Simulation summary

With HSE, we obtain for a neutral zinc antisite on the tin site (site 3 of 3) in Sr2Cu3ZnSn4 (P-4m2) (supercell size: 30 atoms) an average DOS within approximately ±0.4 eV of the Fermi level of 0.321 states/eV per atom.
Calculations on a neutral niobium-site vacancy (next to 4 Mo and 4 Nb) in Nb2WMo (F-43m) (supercell size: 32 atoms) with r²SCAN yield an average DOS within approximately ±0.4 eV of the Fermi level of 0.716 states/eV per atom.
With optB88-vdW, we obtain for BaMgAu (P-6m2) an average DOS within approximately ±0.4 eV of the Fermi level of 0.689 states/eV per atom.
With GGA-PBEsol, we obtain for a neutral zinc-site vacancy in SrIrNiZn (R3m) (supercell size: 32 atoms) an average DOS within approximately ±0.4 eV of the Fermi level of 0.724 states/eV per atom.
With GGA-PBEsol, we obtain for an oxygen substitutional on nitrogen in Ti4C3N (Pm-3m) (substituted fraction x = 1/4) an average DOS within approximately ±0.4 eV of the Fermi level of 0.259 states/eV per atom.
With r²SCAN, we obtain for Ba3Au (Cmcm) an average DOS within approximately ±0.4 eV of the Fermi level of 1.210 states/eV per atom.
Calculations on Lu3ScGe4 (Cm) with r²SCAN yield an average DOS within approximately ±0.4 eV of the Fermi level of 0.422 states/eV per atom, a Hill-averaged shear modulus GH of 61.25 GPa, a VRH-averaged elastic modulus E of 150.5 GPa, a ScGe–LuGe mixing energy (Cmcm endmembers as reference) of 6.517 meV/atom, a Voigt-Reuss-Hill Poisson ratio ν_VRH of 0.229 and a longitudinal acoustic velocity (polycrystalline average) of 4.471 km s⁻¹.
Calculations on a cadmium substitutional on magnesium (6-fold site) in CaMg4Rh (Pmma) (substituted fraction x = 1/16) with DFT-LDA yield an average DOS within approximately ±0.4 eV of the Fermi level of 0.511 states/eV per atom.